compound	symmetry	system	experimental value	method	result
KLuF4	I41/amd	-	-	r²SCAN	volume 15 Å³/atom
TlNdS2	R-3m	-	-	r²SCAN	shear modulus 26 GPa; Young's modulus 65 GPa
iron(III) niobate (FeNbO4)	Pnc2	-	-	r2SCAN+rVV10	formation energy -2.4 eV/atom
CrF2	Pbca	-	CrF2 (P21/c): formation enthalpy = -181 kcal/mol (single crystal, 298 K)	r2SCANh	formation energy -2.9 eV/atom
Fe2HIr	P-3m1	-	-	r²SCAN	magnetisation μ0M in r2SCAN 0.00 T
rubidium chromate (Rb2CrO4)	P-3m1	-	Rb2CrO4 (Pnma): density = 3.518 g/cm³ (298 K)	r2SCAN+U	density 3.50 g/cm³; energy above competing phases 35 meV/atom
BiKMn	P4/nmm	-	-	r2SCAN+rVV10	density 5.48 g/cm³; energy above competing phases -77 meV/atom; cohesive energy 2.71 eV/atom
Br6CuK2Rh	R-3	spin polarisation off	-	r2SCAN+rVV10	volume 26 Å³/atom